Task: estimate the HSE06 result for the neutral Ca vacancy in orthorhombic BaCaZnS₃ (Cmcm, orthorhombic) (36-atom host supercell, chemical potentials taken from the elemental phases) (remark: doubtful: it includes the strain energy of another functional's geometry).
Answer: formation energy 8.2 eV

Q: What does r2SCAN give for a neutral V vacancy in Ta3TiVC5 (R3m) (40-atom cell, from the pure elements)?
A: The formation energy is 4.5 eV.

Task: estimate the HSE06 result for the neutral Cu vacancy in trigonal Ca₃Mg₂Cu₂P₄ (P3̄m1, trigonal) (33-atom host supercell, chemical potentials taken from the elemental phases) (remark: doubtful: it includes the strain energy of another functional's geometry).
Answer: formation energy 1.0 eV

Task: estimate the SevenNet-0 (machine-learned potential) result for a neutral Mg-on-Bi antisite defect in rhombohedral Mg₂BiN (R3̄m, rhombohedral) (28-atom host supercell, chemical potentials taken from the elemental phases).
Answer: formation energy -0.6 eV